Simulation summary

| compound | space group | case | theory | remark | result |
|---|---|---|---|---|---|
| Ni₂TaSi₂ | I4/mmm, no. 139 | - | PET-OMat-S (machine-learned potential) | - | elastic constant C44 87.71 GPa; Poisson's ratio (Hill average) 0.345; longitudinal speed of sound in a polycrystal 5.628 km/s; transverse speed of sound in a polycrystal 2.735 km/s; elastic Debye temperature 390.2 K |
| ordered W₀.₇₅Mo₀.₂₅Ta₂ | Immm, no. 71 | under 16 GPa | PET-OMAD-S (machine-learned potential) | without LO-TO splitting | highest zone-center phonon frequency 241 cm-1 |
| PtB | I4₁/amd, no. 141 | keeping the NiB lattice | DFT-PBEsol | - | phonon-limited resistivity at 300 K 14.2 μΩ cm |
| epsilon-CoSi | - | uniaxially strained by +1.5% along [111] | MACE-MPA-0 (machine-learned potential) | - | lowest optical phonon at the zone centre (negative if imaginary) 170.1 cm⁻¹ |